Computed values

At the GGA-PBEsol level, a (100) slab of Ag₂MgGeSe₄ in No. 82 (t_film = 11.9 Å) shows a γ_surf of 0.47 J/m².
At the rev-vdW-DF2 level, the (010) surface of Cu2CdSiSe3Te in Cm (12.3 Å film) (remark: doubtful: it includes the strain energy of another functional's geometry) shows a γ_surf of 0.56 J/m².